DFT results

r2SCAN+rVV10 predicts that Ge(100)-(2×1), with one H on each dimer atom, after adsorbing 2.3 HF per nm² (1.28 nm² cell) (remark: a rebuilt layer, which a real surface needn't reach; this method missed its lab check on level shifts) has a highest occupied level of the slab's upper half (relative to vacuum) of -5.37 eV and a lowest unoccupied level of the slab's upper half (relative to vacuum) of -3.83 eV.